La3YO [Pm-3m] by HSE -> compression modulus 52 GPa
Mg2Bi3As [C2] by SCAN -> calculated minimum direct band gap 0.420 eV
CuAl3As2S2 [P-4m2] by GGA-PBEsol -> ΔEf -0.6 eV atom⁻¹
BeAg2TiS4 [I-42m], uniaxial strain ε = -3% along [100] by TPSSh -> calculated minimum direct band gap 1.899 eV, energy relative to the unstrained structure 2.019 meV per atom, applied uniaxial stress (σ > 0 for tension) -0.955 GPa
Mo2P3 [P-6m2] by r²SCAN -> lowest optical phonon frequency at Γ (imaginary shown as negative) 146.3 cm^-1
In5Al2As5Bi2 [R3m] by r²SCAN -> density 5.719 g/cm³, average nearest-neighbor distance ⟨dNN⟩ 2.606 Å, a 4.363 Å, length of lattice vector c 75.07 Å, average Bi-site bond length (4 nearest neighbors) 2.799 Å
ScIrCo4 [F-43m] by GGA-PBEsol -> electronic DOS in a window of about ±0.2 eV centered on the Fermi energy 1.003 states/eV per atom, spin polarization near EF -64.46 %, largest local spin magnetic moment μ_spin 1.595 μ_B
PbCdSSe [P3m1] by PET-OMAD-S (machine-learned potential) -> C44 15.49 GPa, Poisson's ratio (Voigt–Reuss–Hill average) 0.338, longitudinal wave velocity of the polycrystalline aggregate 3.217 km/s, transverse wave speed cT in a polycrystalline solid 1.591 km/s, elastic Debye temperature θD 176.1 K
CaNi2P4 [I4/mmm] by SevenNet-0 (machine-learned potential) -> C44 13.81 GPa, Poisson's ratio (Voigt–Reuss–Hill average) 0.427, longitudinal wave velocity of the polycrystalline aggregate 5.716 km/s, transverse wave speed cT in a polycrystalline solid 2.034 km/s, elastic Debye temperature θD 268.9 K
AuSn2 [C2/c] by BLYP -> electronic DOS in a window of about ±0.2 eV centered on the Fermi energy 0.417 states/eV per atom
ordered Zn0.25Cd0.75Te0.75S0.25 [Cm] by GGA-PBEsol -> electron effective mass 0.07 m₀
Cd2ZnSe2Te [P3m1] by GGA-PBEsol -> ΔEf -0.5 eV atom⁻¹
ordered InSb0.75As0.25 [Pm-3m] by r²SCAN -> atomic volume 27 A^3/atom
Mo3SSe5 [P3m1] by GFN1-xTB (tight binding) (remark: doubtful: it relaxed to a cell whose proportions differ from the given one's by over 8%) -> compression modulus 35 GPa
H4PbNCl3 [R3] by GGA-PBEsol -> atomic volume 19 A^3/atom
TaMoCuPt [Pmmm] by r²SCAN -> e-ph coupling constant 0.695, electron mean free path (EMFP) at 300 K 3.949 nm
double perovskite Ba2ZnWO6, biaxially strained by +1.2% in the (110) plane by BLYP -> calculated minimum direct band gap 2.840 eV
CoAlSi [P21/m], under an applied pressure of 3 GPa by r²SCAN -> calculated E_gap 0.0 eV
NbAgAu [P63/mmc] by GGA-PBEsol (remark: without LO-TO splitting) -> ω_max(Γ) 206 cm^-1
Zn2SnGe2O8 [C2/m] by r²SCAN -> ε(0) 12
Hf2TlN [P63/mmc] by GGA-PBEsol -> electronic DOS in a window of about ±0.2 eV centered on the Fermi energy 0.381 states/eV per atom, isotropic shear modulus μ (Hill approximation) 84.97 GPa, polycrystalline Young's modulus (Hill) 215.3 GPa, C11 272.1 GPa, C12 81.69 GPa, C13 109.7 GPa
Mg2CdSc6In3 [C2/m] by PET-OMat-S (machine-learned potential) -> compression modulus 60 GPa
In3Ga2P2Sb3 [C2] by r2SCAN+D3(BJ) -> electron effective mass 0.04 m₀
Sc2PbSnO6 [R3], biaxially strained by +1% in the (0001) plane by r²SCAN -> atomic volume 13 A^3/atom